Calculated properties

Pd7AuSb2 (space group I4/mmm) | r²SCAN | electronic density of states at the Fermi level N(EF) 0.35 per eV per atom
Hf2W4Al3C3 (space group C2/c) | r²SCAN | electronic density of states at the Fermi level N(EF) 0.41 per eV per atom
Pd7PtCu4 (space group P-1, no. 2) | r²SCAN | electronic density of states at the Fermi level N(EF) 1.09 per eV per atom
MgZrPd2Al2 (space group P-3m1) | r²SCAN | electronic density of states at the Fermi level N(EF) 0.55 per eV per atom
Pt4Sb (space group Imma, no. 74) | r²SCAN | electronic density of states at the Fermi level N(EF) 0.50 per eV per atom
LaRh2Si2 (space group P4/nmm) | r²SCAN | electronic density of states at the Fermi level N(EF) 0.60 per eV per atom
SrLa5Sn3 (space group P63/mcm, no. 193) | r²SCAN | electronic density of states at the Fermi level N(EF) 0.53 per eV per atom
V6Ru5Pt (space group Cmmm) | r²SCAN | electronic density of states at the Fermi level N(EF) 0.96 per eV per atom
MgPd4Ag4 (space group I4/mmm) | r²SCAN | electronic density of states at the Fermi level N(EF) 0.30 per eV per atom
TiAgB (space group R3m, no. 160) | r²SCAN | electronic density of states at the Fermi level N(EF) 0.45 per eV per atom
NbMoTe4 (space group Pm) | r2SCAN+rVV10 | electronic density of states at the Fermi level N(EF) 0.16 per eV per atom
MgPd6Au2 (space group C2/m) | r²SCAN | electronic density of states at the Fermi level N(EF) 0.83 per eV per atom
ordered Ba0.5Sr0.5Pd (space group Pmc21, no. 26) | r²SCAN | electronic density of states at the Fermi level N(EF) 0.17 per eV per atom
La2Pt3 (space group Immm, no. 71) | r²SCAN | electronic density of states at the Fermi level N(EF) 0.53 per eV per atom
Ti3Ni12Al (space group P4/mmm, no. 123) | r²SCAN | electronic density of states at the Fermi level N(EF) 0.36 per eV per atom
NaNpPd2P2 (space group P-3m1, no. 164) | r²SCAN | electronic density of states at the Fermi level N(EF) 0.39 per eV per atom
Zr3Pd4Ge4 (space group Immm) | r²SCAN | electronic density of states at the Fermi level N(EF) 0.22 per eV per atom
EuLu2Te4 (space group P2/m, no. 10) | r2SCAN+rVV10 | electronic density of states at the Fermi level N(EF) 0.12 per eV per atom
YSb4Te7 (space group P-3m1, no. 164) | r2SCAN+rVV10 | electronic density of states at the Fermi level N(EF) 0.36 per eV per atom
Th7Ir3 (space group P63mc) | r²SCAN | electronic density of states at the Fermi level N(EF) 1.06 per eV per atom
Ti6IrAu (space group Pm-3) | r²SCAN | electronic density of states at the Fermi level N(EF) 0.73 per eV per atom
Ag3Au3Zn2 (space group Cmcm, no. 63) | r²SCAN | electronic density of states at the Fermi level N(EF) 0.30 per eV per atom
MgHfIn (space group P63/mmc, no. 194) | r²SCAN | electronic density of states at the Fermi level N(EF) 0.30 per eV per atom
Pd4BiAs2 (space group P42/mnm, no. 136) | r²SCAN | electronic density of states at the Fermi level N(EF) 0.34 per eV per atom